formula & symmetry & system & method & remark & result \\
\hline
P4 Ru1 Si4 & P1, no. 1 & - & rev-vdW-DF2 & doubtful: it includes the strain energy of another functional's geometry & formation energy -0.37 eV per atom \\
S1 Se2 Sr3 & P-3m1, no. 164 & - & HISS & - & elastic Debye temperature 292.8 K \\
Ag1 Hf1 Ti1 & P4/nmm, no. 129 & - & HISS+SOC & - & calculated band gap 0.00 eV \\
O2 Zr1 & P4_2/nmc, no. 137 & uniaxially strained by +1% along [001] & r²SCAN & - & energy relative to the unstrained cell 0.967 meV/atom; uniaxial stress, positive in tension 2.717 GPa \\